compound, space group, system, theory, result
monoclinic Ba2AuIn3, Cm, at a pressure of 2 GPa, DFT-LDA, average DOS within approximately ±0.2 eV of the Fermi level 0.724 states/eV per atom
orthorhombic TiWPtAl3, Amm2, -, HSE06 hybrid DFT, average DOS within approximately ±0.2 eV of the Fermi level 0.214 states/eV per atom; Hill shear modulus 86.46 GPa; isotropic Young's modulus in the Voigt–Reuss–Hill (VRH) scheme 222.6 GPa; Hill-averaged Poisson ratio 0.287; longitudinal wave velocity of the polycrystalline aggregate 5.560 km/s; transverse acoustic velocity v_T in polycrystalline form 3.037 km/s
rhombohedral Ta2BeNb3, R-3m, -, r2SCAN meta-GGA, average DOS within approximately ±0.2 eV of the Fermi level 0.854 states/eV per atom
TaAu, Cmcm, on the lattice of TaPt, HSE12s, average DOS within approximately ±0.2 eV of the Fermi level 0.764 states/eV per atom; mean magnitude of the group velocity on the Fermi surface 4.059 10⁵ m/s